Compound & Space group & Functional & net magnetization [Bohr magnetons per atom] \\
\hline
monoclinic Tl$_2$CuF$_8$ & No. 12 & r2SCAN & 0.00 \\
Cr2P3TeO12 & Cc & r²SCAN+U & 0.06 \\
Co2VTe3 & P21/m & r²SCAN+rVV10 & 0.00 \\
monoclinic Cs$_3$Sr$_2$PuO$_6$ & No. 12 & r²SCAN+U & 0.25 \\
tetragonal La$_2$Rh$_3$IrSb$_4$ & No. 115 & r2SCAN & 0.08 \\
tetragonal NiPdIO$_6$ & No. 102 & r2SCAN & 0.15 \\
monoclinic Yb$_2$IrGe$_2$ & No. 12 & r2SCAN & 0.14 \\
tetragonal Mg$_2$FeRh$_3$ & No. 123 & r2SCAN & 0.00 \\
monoclinic C$_4$H$_8$N$_2$NiO$_6$ & No. 14 & r²SCAN+U+rVV10 & 0.00 \\
monoclinic K$_5$U$_2$Cl$_{12}$ & No. 12 & r²SCAN+U & 0.26 \\
tetragonal U$_2$Pd$_2$Sn & No. 127 & r2SCAN & 0.00 \\
tetragonal Hf$_2$CoRh & No. 123 & r2SCAN & 0.37 \\
rhombohedral CsIrCl$_6$ & No. 166 & r²SCAN+rVV10 & 0.25 \\
W5CrIr6 & Immm & r2SCAN & 0.00 \\
K₂TlAgBr₅ & Cmc2₁, #36 & r²SCAN+rVV10 & 0.00 \\
monoclinic Re$_2$SCl$_8$ & No. 12 & r²SCAN+rVV10 & 0.00 \\